Calculated properties

We ran PBEsol on Cs2GeF2Cl4 [I4/mmm] (under biaxial strain of +2% in the (001) plane) and found that its mean atomic volume is 28.3 Å^3/atom.
We ran PBEsol on Al4N3P [Pm] (under biaxial strain of +3% in the (001) plane) and found that its mean atomic volume is 13.0 Å^3/atom.